Calculated properties

| Formula | Case | Method | Remark | ¹⁷O quadrupolar coupling constant C_Q [MHz] |
|---|---|---|---|---|
| a-InGaZnO4 model prepared by cooling at 3 K/ps | O atom (bonded to 2 Ga and 1 Zn at 1.86 to 2.04 Å), sample 5, generated by quenching, no defect introduced | HSE06 on r²SCAN geometries | such values missed their lab check; a learned potential made the glass | -4.69 |